DFT results

formula	space group	case	functional	remark	result
RuAl	Pm-3m	Ta replacing Ru (TaRu)	LAK + defect scattering theory	not checked against measurements; may not be converged with the cell's size	residual resistivity in the dilute limit 7.26 μΩ cm per at.%
amorphous Si3N4 with 4.3 NH2 and 4.3 NH per nm²	-	reaction N-H* + HfCl4 → N-HfCl3* + HCl at a full inhibitor layer of dichlorodimethylsilane (bound by SiMe2Cl2 + H* → SiC2H6Cl* + HCl; 2.6 per nm²), less one molecule per cell,, 1.16 nm² cell, gas at 10 Pa	transition-state theory on r2SCAN+rVV10	not checked against measurements; from a constrained structure, not a true saddle; its edge-sharing tetrahedra may be unusually reactive; one patch of a glass that a learned potential made; the products lie above the transition state; the slab has a lower form; with estimated vibrations	Arrhenius activation energy of the reaction from the adsorbed state (250 °C) 1.15 eV; log10 of the prefactor of the reaction from the adsorbed state in s⁻¹ (250 °C) 13.1; log10 of the rate constant of the reaction from the adsorbed state in s⁻¹ (250 °C) 2.0; log10 of the reaction probability per collision (250 °C) -1.2
single Mo adatom at a close-packed step on Mo(110) with Co in every other edge site	-	-	RPBE	the same calculation in r2SCAN+rVV10 missed its lab check on metal adatoms; the added element's arrangement is assumed	adsorption energy at the step's foot, from the free atom (negative if bound) -5.105 eV
CH3* → CH2* + H* on the Si-terminated CoSi2(111) surface	-	-	RPBE//rev-vdW-DF2	-	activation barrier from the adsorbed reactant 0.85 eV
(Zn, Sn)-codoped w-AlN with Zn on 4.17% and Sn on 4.17% of cation sites	-	unstressed single-domain crystal, disorder represented by a single Al44Zn2Sn2N48 quasirandom cell	HSE06	the same calculation in r2SCAN+rVV10 missed its lab check	piezoelectric constant d33 5.4 pm/V; piezoelectric constant d31 -2.2 pm/V; piezoelectric constant d15 -3.0 pm/V; piezoelectric constant d33,f of a clamped film (along c) 4.06 pm/V
H at an interstitial site in amorphous In-Ga-Zn oxide (In:Ga:Zn = 5:1:6 at. ratio)	-	model 4 (162 atoms/cell)	r2SCAN	a learned potential made the glass; not checked against measurements	mean energy over all O sites, relative to the most stable form found (charge +1) 0.60 eV; standard deviation of the energy over all O sites (charge +1) 0.31 eV
adsorbed O2 on bare amorphous InGaZnO4	-	not dissociated, surface concentration 0.86E14 cm-2	r2SCAN+rVV10	one small patch, and a learned potential made the glass	net Bader charge on the adsorbate -0.01 e; vacuum level shift on adsorption -0.18 eV; magnitude of the adsorbate's Hirshfeld spin moment 1.93 μB
antipolar Pbca HfO2 (211) slab in vacuum (5 cation layers)	-	clean slab, indexed to a 10.0 × 5.2 × 5.0 Å bulk cell	r2SCAN+rVV10	not checked against measurements	surface stress along the cell's 7.25 Å edge (positive if tensile) 3.97 N/m; surface stress perpendicular to the cell's 7.25 Å edge (positive if tensile) 4.03 N/m; magnitude of the shear surface stress along the cell's 7.25 Å edge 0.14 N/m
pristine Ir(111)	-	surface Ir atom (bonded to H and 9 Ir; level with the adsorbate-free surface's top heavy atom; one of 4 alike) beside reacted H2S (split into S (on Ir) and 2 × H (on Ir)), 0.98 nm⁻² coverage	r2SCAN on r2SCAN+rVV10 geometries	other products may be lower	Bader charge of Ir (ground state) -0.03 e; Bader charge of Ir (with the core hole, counting its charge) -0.18 e
glassy Zn2SiO4	-	reaction Zn-O + H2O → Zn-OH + H-O of one molecule with one Zn-O bond, at one 2.09 Å bond picked for a low product, with the attacked Zn bonded to 4 O, and the leaving O to 1 Si and 2 Zn at angles of 97° and 137° to the bond, with the molecule beside it, before it reacts	r2SCAN+rVV10	a learned potential made the glass	distance from the attacked Zn to the leaving O 2.21 Å; distance from the attacked Zn to the molecule's O 2.03 Å; distance from the molecule's O to the transferred H 0.98 Å; distance from the leaving O to the transferred H 2.60 Å
isolated neutral Kr–Lu atom pair	-	state: lowest found, energy reference: free atoms	scalar-relativistic CCSD(T)	not checked against measurements	interaction energy (1.2 Å apart) 95.39 eV; interaction energy (1.3 Å apart) 65.23 eV; interaction energy (1.4 Å apart) 45.03 eV; interaction energy (1.5 Å apart) 31.43 eV; interaction energy (1.6 Å apart) 22.08 eV; interaction energy (1.8 Å apart) 10.97 eV
Si-H cleavage by HF2⁻(aq) in Si(SiH3)F2-H (cluster model for Si)	-	1 M etchant, 3 more waters treated explicitly, associative channel	DLPNO-CCSD(T)/CBS//B3LYP-D4 plus ωB97M-V/SMD solvation	this method missed its lab check; the change with temperature is unreliable	log10 of the Eyring rate per bond in s⁻¹ (80 °C, 1 mol/L of etchant) 4.9